Calculated properties

At the r²SCAN level, Mg₂AgSn in P2₁/m, no. 11 shows a theoretical bandgap of 0.00 eV. According to r2SCAN+rVV10, CaPbCdBr₆ in P3̄1c, no. 163 has a centre of gravity of the occupied Br 4p states with respect to the top of the valence band of -1.43 eV. According to r2SCAN+rVV10, LiAgHg₂Br₆ in R3̄, no. 148 has an ab-plane hole mass of 2.0 m0 and a hole eff. mass (c direction) of 3.5 m0. According to r²SCAN, Ca₄Ga₂Si₅ in P2/m, no. 10 has a 3d-projected local density of states at the Fermi level per eV per calcium atom of 0.22, a 4s-projected local density of states at the Fermi level per eV per gallium atom of 0.012, a 4p-projected local density of states at the Fermi level per eV per gallium atom of 0.19 and a 3p-projected local density of states at the Fermi level per eV per silicon atom of 0.23.